NbTe$_{2}$, 2D sheet by PBEsol -> formation energy per atom -0.41 eV per atom
Cs3AuS (P63/mmc) by PET-OMAD-S (machine-learned potential) -> formation energy per atom -0.55 eV per atom
IrNi3Si4 (Pmc21) by PBE+rVV10L (remark: doubtful: it includes the strain energy of another functional's geometry) -> formation energy per atom -0.57 eV per atom
Zr$_{3}$Mo$_{3}$Bi$_{2}$ (#155) by WC (remark: doubtful: it includes the strain energy of another functional's geometry) -> formation energy per atom 0.02 eV per atom
Hf$_{2}$TiTaO$_{8}$ (#3) by PBEsol -> formation energy per atom -3.27 eV per atom
TaTe$_{2}$ (#166) by PBE+D3(BJ) -> formation energy per atom -0.31 eV per atom
HfSnSi$_{2}$O$_{8}$ (#71) by MACE-MPA-0 (machine-learned potential) -> formation energy per atom -2.63 eV per atom
SrCa3Zn2N4 (Amm2) by PBEsol -> formation energy per atom -0.75 eV per atom
TaNb$_{2}$WC$_{2}$ (#156), P3m1 configuration, 10% heteroatomic pairs by PET-OMAD-S (machine-learned potential) -> formation energy per atom -0.45 eV per atom
Ta2MoRu3Si3 (Amm2) by r2SCAN -> formation energy per atom -0.58 eV per atom
Mg$_{2}$CdZnO$_{4}$ (#99) by RPBE -> formation energy per atom -1.83 eV per atom
Ga4AlP5 (Cm) by PBE -> formation energy per atom -0.46 eV per atom